DFT results

| Compound | Case | Functional | Remark | F 1s BE (vs. E_vac of the adsorbate-free surface, one-point calibration to experiment) [eV] |
|---|---|---|---|---|
| beta-Si3N4 (0001) (clean surface) | F atom (in F4Mo; bonded to Mo, and to Si of the surface) of reacted MoF6 (split into F3Mo (on N) and 3 × F (on Si)), adsorbate coverage of 0.67 per nm² | r2SCAN ΔSCF on r2SCAN+rVV10 geometries | its lab check passed, but had no case like this; the surface is metastable, as it has a lower form; other products may be lower | 692.65 |
| pristine GaN (10-10) facet | F atom (bonded to W; F-W 1.84 Å; one of 2 alike) of intact adsorbed WF6, adsorbate coverage of 1.01 per nm² | PBEsol ΔSCF on r2SCAN+rVV10 geometries | its lab check passed, but had no case like this; partly dissociated, with a bond stretched by over 18%; less sure, as electrons probably drifted into a level that the hole pulls down | 690.25 |
| bare (-111) surface of monoclinic ZrO2 | F atom (bonded to C; one of 3 alike) of intact adsorbed CF4, adsorbate coverage of 0.75 per nm² | r2SCAN ΔSCF on r2SCAN+rVV10 geometries | its lab check passed, but had no case like this | 695.13 |
| pristine (0001) facet of hexagonal-phase La2O3 | F atom (bonded to 3 La of the surface; F-surface La 2.46 to 2.59 Å) of reacted XeF2 (split into Xe (on La) and 2 × F (on La)), adsorbate coverage of 0.83 per nm² | PBEsol ΔSCF on r2SCAN+rVV10 geometries | its lab check passed, but had no case like this; other products may be lower; a little less sure, as it converged slowly | 689.06 |
| clean anatase-TiO2(101) slab | F atom (in ClF2; bonded to Cl; F-Cl 1.64 Å) of reacted ClF3 (split into ClF2 (on O) and F (on Ti)), adsorbate coverage of 0.86 per nm² | r2SCAN ΔSCF on r2SCAN+rVV10 geometries | its lab check passed, but had no case like this; other products may be lower; less sure, as electrons probably drifted into a level that the hole pulls down | 692.10 |
| bare monoclinic HfO2(001) | F atom (bonded to C; F-C 1.30 Å; one of 2 alike) of intact adsorbed hexafluorobutadiene, coverage 0.95 per nm² | HSE06 ΔSCF on r2SCAN+rVV10 geometries | its lab check passed, but had no case like this; the surface is metastable, as it has a lower form; at best metastable, as a reacted form is lower; a bond of the surface opens | 694.07 |
| dimerized Si(100) (2×1) with a monolayer of F, one on each dimer atom | surface F atom (bonded to Zr of the adsorbate; 2.6 Å above the adsorbate-free surface's top heavy atom; one of 2 alike) beside reacted Zr(NMe2)4 (split into C4H12F2N2Zr (with F2 from the slab, with no bond to the surface) and 2 × C2H6N (on Si)), adsorbate coverage of 0.85 per nm² | HSE06 ΔSCF on r2SCAN+rVV10 geometries | its lab check passed, but had no case like this; other products may be lower | 689.68 |
| fluorinated wurtzite ZnO(10-10), with 11.9 F per nm² | F atom (in C5HF6O2; bonded to C; one of 6 alike) of reacted hexafluoroacetylacetone (enol) (split into C5HF6O2 (on Zn) and H (on O)), coverage 0.75 per nm² | r2SCAN ΔSCF on r2SCAN+rVV10 geometries | its lab check passed, but had no case like this; the surface is metastable, as it has a lower form; other products may be lower | 693.97 |